| Crystal | Space group | System | measured | Functional | Remark | Result |
|---|---|---|---|---|---|---|
| cubic Cu4MgY | F-43m | - | - | r2SCAN | - | ΔH_f -0.23 eV/atom |
| orthorhombic Ag3F7Fe | Cmmm | +1.8% [100]/[001] shear strain | - | AM05 | - | net magnetic moment μ 0.37 Bohr magnetons per atom |
| rhombohedral Se | R-3m | under 1.5 GPa pressure | Se (amorphous, glassy) at ambient pressure: refractive index 2.574 (at 822 nm) | r2SCAN+D3(BJ) | doubtful: the result may have an error that comes from the set-up or the analysis | optical reflectivity at a wavelength of 589 nm 40.05 %; RI at 589 nm 2.773; extinction coefficient at 589 nm 2.066 |
| monoclinic BrCdClFK | Cm | - | - | LC-ωPBE | doubtful: it includes the strain energy of another functional's geometry | relative energy taking the Pm atomic ordering with 57% unlike-species pairs as zero -0.102 meV per atom |
| tetragonal Mn7Ru | I4/mmm | - | - | SevenNet-0 (machine-learned potential) | - | ΔH_f -0.01 eV/atom |
| orthorhombic Ga2O4Zn | Cmcm | - | - | r2SCAN | - | hole effective mass m_h* harmonically averaged over directions 1.413 m0; median optical transition energy 9.878 eV |
| tetragonal P4SSc5 | I4/mmm | under 9 GPa pressure | - | r2SCAN | - | a-axis lattice constant 3.653 Å; c-axis length 25.82 Å; density 3.671 g/cm^3; average nearest-neighbor distance 2.561 Å; distance from scandium to the closest atom in its first coordination shell 2.550 Å; largest Sc–ligand distance in the first coordination shell 2.617 Å |
| MgHg3Se3Te | Amm2 | - | - | HSEsol | - | calculated E_g^dir 0.300 eV; hole effective mass m_h* harmonically averaged over directions 0.083 m0 |
| SrMoS3 | Pm-3m | at 1.5 GPa | - | r2SCAN | - | cell volume per atom 21.1 Å3/atom |
| tetragonal AgAl4Co3 | P4/mmm | - | - | PET-OMat-S (machine-learned potential) | - | softest optical mode frequency at q = 0 (negative if unstable) 65.54 cm-1 |
| monoclinic BeHgSe6Te4Zn8 | C2 | - | - | r2SCAN | - | cell volume per atom 25.0 Å3/atom |
| cubic Ba2MgO6Se | Fm-3m | - | - | LDA | - | incompressibility 142 GPa |
| Cu2CoGaSe4 | Fmm2 | spins parallel | - | PBEsol | - | calculated energy gap 0.00 eV |
| tetragonal CoGeMn2 | P4/mmm | - | - | HSE06 | doubtful: it relaxed to a cell whose proportions differ from the given one's by over 8% | incompressibility 77 GPa |
| tetragonal InNa2ScSe4 | I-4 | - | - | PBEsol | - | density 3.664 g/cm^3; average nearest-neighbor distance 2.641 Å; a-axis lattice constant 6.810 Å; c-axis length 10.19 Å; average of the 4 shortest interatomic distances from the Sc site 2.550 Å |
| Zn2HgS2Te | I-4m2 | at 6 GPa | - | r2SCAN | - | electron band mass 0.13 m0 |